First-principles data

PET-OMAD-S (machine-learned potential) predicts that AuAgPdSn in Ama2 has a G_VRH of 20.06 GPa, a Young's modulus (Voigt–Reuss–Hill average) of 57.09 GPa, a polycrystalline Poisson's ratio ν (Hill average) of 0.423, a speed of sound (longitudinal, polycrystalline) of 3.437 km s⁻¹, an aggregate shear-wave velocity V_S of 1.254 km s⁻¹ and a θ_D from elastic constants of 164.1 K.
BEEF-vdW gives MgHg3Te4 in P-43m a G_VRH of 11.21 GPa, a Young's modulus (Voigt–Reuss–Hill average) of 29.92 GPa, an elastic stiffness constant C11 of 38.95 GPa, an elastic stiffness constant C12 of 25.82 GPa, an elastic stiffness constant C44 of 16.04 GPa and a polycrystalline Poisson's ratio ν (Hill average) of 0.335.
SOGGA predicts that Ba4SrCaN2Bi2 in Cmmm has a G_VRH of 30.68 GPa, a Young's modulus (Voigt–Reuss–Hill average) of 74.40 GPa, a polycrystalline Poisson's ratio ν (Hill average) of 0.212, a speed of sound (longitudinal, polycrystalline) of 3.686 km s⁻¹, an aggregate shear-wave velocity V_S of 2.227 km s⁻¹ and a θ_D from elastic constants of 235.5 K.
PET-OMat-S (machine-learned potential) gives TaMoIrRh in Pmmm a G_VRH of 115.3 GPa, a Young's modulus (Voigt–Reuss–Hill average) of 301.9 GPa, a polycrystalline Poisson's ratio ν (Hill average) of 0.308, a speed of sound (longitudinal, polycrystalline) of 5.198 km s⁻¹, an aggregate shear-wave velocity V_S of 2.736 km s⁻¹ and a θ_D from elastic constants of 366.0 K.
rigid-ion Morse (force field) gives SrAl2ZrO6 in P4/mmm a G_VRH of 86.72 GPa, a Young's modulus (Voigt–Reuss–Hill average) of 228.2 GPa, an elastic stiffness constant C11 of 263.5 GPa, an elastic stiffness constant C12 of 212.3 GPa, an elastic stiffness constant C13 of 142.0 GPa and an elastic stiffness constant C33 of 336.2 GPa.
SevenNet-l3i5 (machine-learned potential) gives Zr2TiCrN4 in Imma a G_VRH of 78.27 GPa, a Young's modulus (Voigt–Reuss–Hill average) of 209.9 GPa, a polycrystalline Poisson's ratio ν (Hill average) of 0.341, a speed of sound (longitudinal, polycrystalline) of 7.052 km s⁻¹, an aggregate shear-wave velocity V_S of 3.464 km s⁻¹ and a θ_D from elastic constants of 524.5 K.
PET-MAD-S 1.6 (machine-learned potential) gives Ag4Sb in C2/m a G_VRH of 18.23 GPa, a Young's modulus (Voigt–Reuss–Hill average) of 51.05 GPa, a polycrystalline Poisson's ratio ν (Hill average) of 0.400, a speed of sound (longitudinal, polycrystalline) of 3.375 km s⁻¹, an aggregate shear-wave velocity V_S of 1.376 km s⁻¹ and a θ_D from elastic constants of 173.5 K.
MACE-MPA-0 (machine-learned potential) gives barium titanium sulfide (BaTiS3) in Pm-3m a G_VRH of 33.38 GPa, a Young's modulus (Voigt–Reuss–Hill average) of 85.69 GPa, an elastic stiffness constant C11 of 113.7 GPa, an elastic stiffness constant C12 of 42.02 GPa, an elastic stiffness constant C44 of 31.83 GPa and a polycrystalline Poisson's ratio ν (Hill average) of 0.283.